Calculated properties

ScV2O6 [P1] / r²SCAN+U / net spin moment: 0.11 Bohr magnetons per atom
tetragonal AgCu2SbS4 [I-4, No. 82], (123) face / r²SCAN+rVV10 / surface energy: 0.51 J m-2
monoclinic Mg2Sn2SbP3 [C2, No. 5] / r²SCAN+rVV10 / modulus of elasticity in shear: 26 GPa / Young's modulus: 67 GPa
rhombohedral CdZnTeSe [R3m, No. 160] / Boltzmann equation in r²SCAN+rVV10 / highest-to-lowest directional ratio of lattice thermal conductivity κl at 300 K obtained by solving the BTE with r2SCAN force constants: 1.13 / lattice contribution to the thermal conductivity along the least conducting axis at 300 K, calculated by solving the BTE with the r²SCAN functional: 6.23 W/m-K / average frequency-normalised phonon broadening at 300 K from r2SCAN including dispersion interactions: 1.9 % / isotropic average of the lattice thermal conductivity tensor at 300 K (Boltzmann transport, r2SCAN meta-GGA): 6.76 W/m-K
tetragonal NaTaN2 [I-42d, No. 122] / r²SCAN / K0: 72 GPa
wurtzite-stannite Cu2MgSiS4 / r²SCAN's bands fitted to HSE06's (with spin-orbit coupling) / energy gap Eg of the band structure used, at the HSE06+SOC level: 3.07 eV
NiPd2Sn4 [C2/m] / r²SCAN / logarithmic average phonon frequency ω_log in r2SCAN: 10.8 meV / product λ⟨ω²⟩ of EPC constant and mean square phonon frequency: 60 meV²
cubic Cu6SnO8 [Fm-3m, No. 225] / r²SCAN+U / K0: 149 GPa
tetragonal PaRhAl5 [P4/mmm, No. 123] / r²SCAN, for the best-conducting or the mean polarisation (remark: above a zero of ε1 at 1.28 eV that is too damped to count) / lowest plasmon energy for the most conductive or the average polarisation: 16.60 eV
tetragonal Ag2BeSiSe4 [I-4, No. 82] / HSE06 / calculated band gap: 2.47 eV
tetragonal Cd4TeSe2S [I-42m, No. 121] / r²SCAN+rVV10 / modulus of elasticity in shear: 15 GPa / Young's modulus: 40 GPa
monoclinic BiRuTe [P2_1/c, No. 14] / phonons at Γ and the response to a field (r²SCAN+rVV10) / ε_static as supplied to AMSET: 36.6 / effective PO phonon energy ħω_PO: 25 meV
Y5Cd4Al [P4/mmm], (105) surface / r²SCAN / workfunction: 3.69 eV
hexagonal IrSb [P6_3/mmc, No. 194], (11-20) face / PBEsol / surface energy: 1.27 J m-2
cubic Ba4SrBi3O12 [Im-3m, No. 229], (210) face / r²SCAN (remark: perhaps lowered by a distortion) / surface energy: 0.75 J m-2
PbSiO4 [P3121] / r²SCAN / formation enthalpy: -1.80 eV per atom
Ho3GaTe2 [Immm] / r²SCAN+rVV10 / formation enthalpy: -1.31 eV per atom
ThHf2N4 [Cmcm] / r²SCAN+rVV10 / K0: 227 GPa
orthorhombic BaSrPb2O6 [Pmc2_1, No. 26] / HSE06 / calculated band gap: 1.09 eV
orthorhombic LaIrCu [Pnma, No. 62], (210) face / r²SCAN / surface energy: 1.00 J m-2
Na4TiO4 [P-1], (011) surface / r²SCAN / VBM depth below vacuum: 4.52 eV
cubic ZnO [F-43m, No. 216] / r²SCAN / maximum thickness-extensional electromechanical coupling k_t²: 4.7 % / maximum longitudinal piezoelectric strain coefficient: 7.4 pC/N / piezoelectric coefficient e33 along the direction of its maximum: 0.99 C/m2 / highest e31,f of a substrate-clamped film: 0.93 C/m2 / maximum longitudinal piezoelectric voltage coefficient: 79.5 mV m/N / maximum piezoelectric energy-harvesting FOM (e31,f)²/(ε_0ε_r): 10.1 GPa
CdVO3Cl [Pnma] / HSE06 / net spin moment: 0.00 Bohr magnetons per atom
orthorhombic BaY2Se4 [Pnma, No. 62] / r²SCAN+rVV10, harmonic / lowest r2SCAN vibrational frequency among modes that double the unit cell (negative for an imaginary mode): 23 1/cm / maximum Γ-point phonon frequency ω_max (r²SCAN, no non-analytic term correction): 230 1/cm / minimum optical phonon frequency at q = 0 (r2SCAN, imaginary given as negative): 40 1/cm / avg. phonon freq. (DFT, r2SCAN): 129 1/cm / r2SCAN zero-point vibrational energy: 24.0 meV/atom / ω_upper/ω_lower of the lowest phonon gap (r2SCAN+vdW, 1 for no gap): 1
L12 Pd3Sn / r²SCAN / formation enthalpy: -0.50 eV per atom
rhombohedral ordered Hf0.5Zr0.5N [R-3m, No. 166] / r²SCAN / calculated band gap: 0.00 eV
elpasolite Rb2NaCuF6 / r²SCAN+U / mean atomic volume: 14.6 Å³ per atom
orthorhombic Y2HfO5 [Cmcm, No. 63] / r²SCAN / ρ: 5.84 g/cm^3 / E_hull (compound itself excluded from the hull): 50 meV/atom / cohesive energy per atom: 7.43 eV per atom
B-type Y2O3 / Boltzmann equation in the hybrid HSE06 / wave-like tunneling fraction of κL at 300 K from the Boltzmann transport equation with HSE06: 13.28 % / ratio of the largest to the smallest principal lattice thermal conductivity at 300 K calculated with the HSE06 hybrid functional: 1.34 / smallest eigenvalue of the HSE06 κl tensor at 300 K: 3.93 W/m-K / HSE06 average phonon linewidth-to-frequency ratio at 300 K: 3.7 % / direction-averaged lattice thermal conductivity κ_lat at 300 K from the HSE06 phonon BTE: 4.52 W/m-K; vs expt.: Y2O3 (Ia-3): thermal conductivity = 14 W/(m K) (293 K)
orthorhombic Pb2Ga2S5 [Pbca, No. 61] / HSE06 / calculated min. direct gap: 2.64 eV
monoclinic Bi2MgSnO6 [P2_1/c, No. 14], temperature: 300 / HSE06 / largest eigenvalue of the κl tensor at 300 K (HSE06 + BTE): 1.38 W/m-K / orientation-averaged phonon thermal conductivity at 300 K excluding phonon-isotope scattering (BTE with the HSE06 hybrid functional): 1.30 W/m-K / HSE06-BTE ratio of four-phonon to total scattering for heat-conducting modes at T = 300 K: 33.2 % / cutoff MFP giving half of the total lattice thermal conductivity at 300 K by the BTE with the HSE06 hybrid functional: 1.6 nm / a-axis lattice thermal conductivity at 300 K (BTE, HSE06): 1.26 W/m-K / HSE06-BTE κl ∥ b at 300 K: 1.27 W/m-K
La3Pd7Ge4 [Immm] / r²SCAN / net spin moment: 0.00 Bohr magnetons per atom